Calculated properties

Compound & Case & Method & Remark & Infrared intensity (per cell, summed over both in-plane directions) [km/mol] \\
\hline
α-cristobalite SiO$_2$(101) surface with 4.9 single silanol groups per nm² & band of the O-H stretch of weakly hydrogen-bonded OH bonded to Si (3 modes per cell) at the reacting site after the step O-SiMe3* + SiCl4 → O-SiCl3* + SiMe3Cl (earlier: SiMe3(NMe2) binds at O-H and loses NMe2 as HNMe2), 1.6 nm² cell & GGA-PBEsol & not checked against measurements; the product may have lower forms; rough, from few k-points & 1500 \\
(2×1)-reconstructed Si(100) surface with each dimer atom capped by a single H & band of the bend of CH bonded to two C (mixed with the C-C stretch of CH bonded to two C; the highest in wavenumber of 9 such; one mode per cell) at the reacting site after the step Si-H* + SiPh(OMe)3 → Si-SiPh(OMe)2* + MeOH, 1.2 nm² cell & GGA-PBEsol & not checked against measurements; the product may have lower forms; rough, from few k-points & 0.7 \\